Formula, Symmetry, Case, Functional, Remark, Result
the reaction RuH2(PF3)4(g) + O3(g) → Ru(s) + 4 PF3(g) + O2(g) + H2O(g), -, -, rev-vdW-DF2, "this method missed its lab check, putting depositions too far uphill", electronic reaction energy -1.61 eV; reaction free energy with each gas at 1 bar (200 °C) -4.70 eV; reaction free energy with each gas at 1 bar (300 °C) -5.32 eV; reaction free energy with each gas at 1 bar (400 °C) -5.92 eV
surface-fluorinated bixbyite-type Y₂O₃(111) with 3.1 F atoms/nm² in bridging positions, -, "etch step *YF2 + HCl(g) → *YF2-Cl + H (on 1 O) (HCl splitting its H-Cl bond), 1.94 nm² cell", r²SCAN+rVV10, -, "highest occupied level of the slab (before the step, relative to vacuum) -6.08 eV; lowest unoccupied level of the slab (before the step, relative to vacuum) -1.84 eV; change in the cell's outward dipole (with the products adsorbed, from the surface before the step) -0.59 e Å"
3-hexyne adsorbed on α-cristobalite SiO2(101) with 4.9 single silanols per nm², -, "coverage 0.61 per nm², intact", rev-vdW-DF2//r²SCAN+rVV10, the same calculation in r2SCAN+rVV10 missed its lab check, adsorption energy (negative if bound) -0.64 eV
cubic Cu₅Zn₈, I4̄3m, -, rev-vdW-DF2, not checked against measurements, harmonic free energy of formation at 200 °C -0.098 eV/atom; harmonic free energy of formation at 300 °C -0.096 eV/atom; harmonic free energy of formation at 400 °C -0.095 eV/atom
HF + SnH₃(GeH₃) → GeH₃F + SnH₄ (in water), -, "undissociated molecules at 1 mol/L in pure water, no explicit solvent", ωB97M-V/SMD//B3LYP-D4, checked against only a few measurements; the continuum hydrates HF too weakly, Gibbs energy of reaction at 25 °C -15.0 kJ/mol; electronic energy of reaction -6.0 kJ/mol
reaction Ni(CO)4* → Ni(CO)3* + CO* on Al/Ni-terminated NiAl(110) precovered with 4.3 CO per nm², -, 0.94 nm² cell, r²SCAN+rVV10//rev-vdW-DF2, the same calculation in rev-vdW-DF2 missed its lab check on clean surfaces' barriers, "energy of the transition state less that on the clean surface, both relative to the gas 0.04 eV"
OH-terminated amorphous HfO₂ (6.7 OH nm⁻²), -, "reaction O-H* + Hf(NMe2)4 → O-Hf(NMe2)3* + HNMe2 (Hf(NMe2)4 = tetrakis(dimethylamido)hafnium) at a full inhibitor layer of pyrrole (bound by pyrrole + OH* → C4H4N* + H2O; 3.3 per nm²), less one molecule per cell,, 1.19 nm² cell", r²SCAN+rVV10, one patch of a glass that a learned potential made, Bader charge of the reacting O atom at the transition state -1.35 e; Bader charge of the reacting H atom at the transition state 0.58 e; Bader charge of the reacting Hf atom at the transition state 2.41 e; Bader charge of the reacting N atom at the transition state -1.28 e
gaseous BEt2, -, name: diethylboron, ωB97M-V without VV10//ωB97X-D3(BJ), -, dipole moment 1.12 D
N on O's site in amorphous In-Ga-Zn oxide (In:Ga:Zn = 5:1:6), -, "charge +1, as N bonded to an O, with O bonded to Zn at 2.02 Å, In at 2.18 Å, and N bonded to Zn at 1.92 Å, Zn at 1.93 Å, Zn at 2.01 Å", r2SCAN meta-GGA, a learned potential made the glass, "O-N bond length 1.541 Å; highest harmonic wavenumber of the defect's atoms, with the host held 733 cm-1; Bader charge of that O -0.89 e; Bader charge of that N -0.87 e"
4H-silicon carbide, -, "B in an interstitial position, 4H polytype, charge +3, atom: Si with 4 C at 1.83 to 1.94 Å and 1 B at 2.31 Å, 2.3 Å from the defect", r²SCAN ΔSCF, such values missed their lab check; the frozen core may make Si's shifts 10 to 20% too large, core-level Si 2p binding-energy shift (relative to the same site in the perfect crystal) 1.68 eV; core-level Si 2p binding-energy shift (relative to the mean over Si's sites in the perfect crystal) 1.66 eV; initial-state part of the Si 2p shift (relative to the same site in the perfect crystal) 1.70 eV; final-state (screening) part of the Si 2p shift (relative to the same site in the perfect crystal) -0.02 eV
clean TiN(100), -, "reaction OctSH → C8H17S* + H* (by S-H scission, with the H going to the surface's N; OctSH = 1-octanethiol), 1.78 nm² cell, gas at 10 Pa", transition-state theory on rev-vdW-DF2//r²SCAN+rVV10, this method missed its lab check on sticking probabilities, log10 of the rate constant of the reaction from the adsorbed state in s⁻¹ (250 °C) 10.6
amorphous In-Ga-Zn oxide (In:Ga:Zn = 2:1:3), -, "O atom (bonded to 2 In and 2 Zn; 3.69 Å from the defect) at interstitial H (charge -1; as a hydroxyl; nearest metals Zn at 2.4 Å, Zn at 2.6 Å, In at 2.7 Å, In at 2.7 Å and Zn at 2.8 Å)", r2SCAN meta-GGA, "not checked against measurements; a learned potential made the glass; it may ionize in a larger cell; metals trap two of the electrons, and in HSE06 such forms are almost never as stable as charge +1; includes a lasting rearrangement of the glass; without the cell's charged background, about 0.2 eV higher per unit of positive charge; with the core hole its sign may differ", initial-state O 1s binding-energy shift (relative to its element's mean in the defect-free film) 0.22 eV; initial-state O 1s binding-energy shift (relative to the same atom without the defect) -0.14 eV